amorphous SiO2 with 4.1 F/nm², etch step (*O)SiF3 + Cl2(g) → *OCl + SiClF3(g) (Cl2 breaking the last Si-O back bond; once the site has reacted with 2 HF), initial bond lengths at one Si site: Si–F 1.56, 1.57, 1.57 Å, Si–O 1.60 Å, cell area 1.45 nm² / r²SCAN+rVV10 (remark: one patch of a glass that a learned potential made; one site of one small amorphous model; the surface is metastable, as it has a lower form) / d(O–Cl) of the new bond in the product 1.68 Å